First-principles data

## a rearranged form of amorphous SiO2 with F, after adsorbing 2.8 HF per nm², 1.45 nm² cell
r²SCAN+rVV10 results
remark: a rebuilt layer, which a real surface needn't reach; one patch of a glass that a learned potential made
highest occupied energy level in the top half of the slab with respect to vacuum: -8.39 eV
conduction band minimum of the slab's upper half relative to vacuum: -1.96 eV